DFT results

- alpha-Al2O3 [R-3c], C on Al's site next to Zn on Al's site, charge -1, spin 1/2, about C1 symmetry, nucleus: Al with 6 O at 1.76 to 2.22 Å, 3.21 Å from the atom with the most spin: r2SCAN on HSE06 geometries (remark: the isotropic part lacks core polarization) ²⁷Al Fermi contact coupling A_iso 13.6 MHz, ²⁷Al anisotropic hyperfine constant b (A∥ = a + 2b) 1.32 MHz
- 2H-aluminum nitride, Pt_Al defect, charge +2, spin 1/2, about Cs symmetry, nucleus: Al with 4 N at 1.85 to 1.94 Å, 2.97 Å from the atom with the most spin, mean of 2 alike: DD-PBE0 on HSE06 geometries (remark: the isotropic part lacks core polarization) ²⁷Al Fermi contact coupling A_iso -5.04 MHz, ²⁷Al anisotropic hyperfine constant b (A∥ = a + 2b) 0.41 MHz